WMoSn [I4/mmm], +1% biaxial strain in the (001) plane, other dimensions held by HSE06 → D(E) averaged from about 0.2 eV below to about 0.2 eV above E_F 0.235 states/eV per atom, E_strain 5.014 meV atom⁻¹, ⟨σ_∥⟩ (tension positive) 4.327 GPa
Zr2CuSn [P4/mmm], on the lattice of Ti2CuSn by HSE06 → D(E) averaged from about 0.2 eV below to about 0.2 eV above E_F 0.601 states/eV per atom
Fe₅W₃ [R32] by r2SCAN+rVV10 → D(E) averaged from about 0.2 eV below to about 0.2 eV above E_F 0.525 states/eV per atom, spin polarisation of the electronic states near the Fermi level 24.81 %, largest single-site spin moment (m_max) 2.378 μ_B
VCrB2 [Amm2], at 10 GPa by r2SCAN+rVV10 → D(E) averaged from about 0.2 eV below to about 0.2 eV above E_F 0.497 states/eV per atom, average band velocity magnitude at E_F 3.812 10⁵ m/s
Gd₃GaO [Pm3̄m], -3.6% uniaxial deformation along [001] by r2SCAN (remark: not the ground state) → D(E) averaged from about 0.2 eV below to about 0.2 eV above E_F 0.530 states/eV per atom, spin polarisation of the electronic states near the Fermi level 22.19 %, largest single-site spin moment (m_max) 7.124 μ_B, E_strain 10.57 meV atom⁻¹, σ (uniaxial, tension positive) -4.650 GPa
Mg₂Zn₃Te₅ [I4/mmm] by TASK → D(E) averaged from about 0.2 eV below to about 0.2 eV above E_F 0.232 states/eV per atom
NbAl₅ [Cm] by HSE12 → D(E) averaged from about 0.2 eV below to about 0.2 eV above E_F 0.275 states/eV per atom
YZr₂N₃ [I4/mmm], +1% equibiaxial strain in (001), other strain components zero by PBEsol → D(E) averaged from about 0.2 eV below to about 0.2 eV above E_F 0.274 states/eV per atom, E_strain 4.464 meV atom⁻¹, ⟨σ_∥⟩ (tension positive) 5.559 GPa
InScCu₂O₂Te₂ [P4mm], P = 5 GPa by LDA → D(E) averaged from about 0.2 eV below to about 0.2 eV above E_F 0.223 states/eV per atom
MnCoAl [P4/nmm] by HSE12 (remark: doubtful: it relaxed to a cell whose proportions differ from the given one's by over 8%) → D(E) averaged from about 0.2 eV below to about 0.2 eV above E_F 0.278 states/eV per atom, spin polarisation of the electronic states near the Fermi level -28.51 %, largest single-site spin moment (m_max) 4.339 μ_B
MgYGaSn [Pmmm] by r2SCAN+rVV10 → D(E) averaged from about 0.2 eV below to about 0.2 eV above E_F 0.385 states/eV per atom, average band velocity magnitude at E_F 7.376 10⁵ m/s
SrCaPt2Ga [Imm2], -1.5% biaxial strain in the (010) plane by LDA → D(E) averaged from about 0.2 eV below to about 0.2 eV above E_F 0.395 states/eV per atom
ScCd₂ [P6/mmm], at the lattice parameters of ScZn₂ by BEEF-vdW → D(E) averaged from about 0.2 eV below to about 0.2 eV above E_F 0.763 states/eV per atom, average band velocity magnitude at E_F 4.444 10⁵ m/s
HgNi [Pm3̄m], under biaxial strain of -2.25% in the (001) plane by HISS → D(E) averaged from about 0.2 eV below to about 0.2 eV above E_F 0.363 states/eV per atom, average band velocity magnitude at E_F 9.345 10⁵ m/s, E_strain -0.300 meV atom⁻¹, ⟨σ_∥⟩ (tension positive) -0.572 GPa
WRuIr2 [I4/mmm] by LDA → D(E) averaged from about 0.2 eV below to about 0.2 eV above E_F 0.673 states/eV per atom, average band velocity magnitude at E_F 4.813 10⁵ m/s
LaNiGe [I4₁md], at the lattice parameters of LaIrGe by r2SCAN → D(E) averaged from about 0.2 eV below to about 0.2 eV above E_F 0.811 states/eV per atom, directionally averaged bare plasma frequency 2.680 eV, intraband plasma energy for polarisation parallel to the basal plane 2.902 eV, intraband plasma frequency ω_p (E ∥ c) 2.167 eV, direction-averaged resistivity scaling figure of merit (ρ_0λ) 19.33 10⁻¹⁶ Ω m², (ρλ)_ab 15.69 10⁻¹⁶ Ω m²
MoCo3 [P63/mmc], on the lattice of MoRh3 by HSE06 → D(E) averaged from about 0.2 eV below to about 0.2 eV above E_F 0.545 states/eV per atom, spin polarisation of the electronic states near the Fermi level -30.62 %, largest single-site spin moment (m_max) 2.260 μ_B
LaIrAl₃ [I4mm], at the lattice parameters of LaIrGa₃ by LDA → D(E) averaged from about 0.2 eV below to about 0.2 eV above E_F 0.623 states/eV per atom
TiCd₂Sn [P4/mmm], at the lattice parameters of TiAu₂Sn by r2SCAN-L → D(E) averaged from about 0.2 eV below to about 0.2 eV above E_F 0.378 states/eV per atom, average band velocity magnitude at E_F 5.252 10⁵ m/s
TiAs [P6₃/mmc], P = 5 GPa by LDA → D(E) averaged from about 0.2 eV below to about 0.2 eV above E_F 0.384 states/eV per atom
Zr₂CN [I4₁/amd], at the lattice parameters of Ti₂CN by HISS → D(E) averaged from about 0.2 eV below to about 0.2 eV above E_F 0.146 states/eV per atom
Be5Hf [P6/mmm] by PBEsol → D(E) averaged from about 0.2 eV below to about 0.2 eV above E_F 0.251 states/eV per atom, directionally averaged bare plasma frequency 3.690 eV, intraband plasma energy for polarisation parallel to the basal plane 3.691 eV, intraband plasma frequency ω_p (E ∥ c) 3.688 eV, direction-averaged resistivity scaling figure of merit (ρ_0λ) 18.21 10⁻¹⁶ Ω m², (ρλ)_ab 17.41 10⁻¹⁶ Ω m²
WIrTiAl [F4̄3m], at the lattice parameters of NbIrTiAl by OFR2 → D(E) averaged from about 0.2 eV below to about 0.2 eV above E_F 0.938 states/eV per atom, average band velocity magnitude at E_F 3.142 10⁵ m/s, spin polarisation of the electronic states near the Fermi level -19.94 %, largest single-site spin moment (m_max) 0.848 μ_B
Hf3VN [Pm-3m] by HSE06 (remark: doubtful: a missing or small moment may come from starting with too little spin, or none) → D(E) averaged from about 0.2 eV below to about 0.2 eV above E_F 0.471 states/eV per atom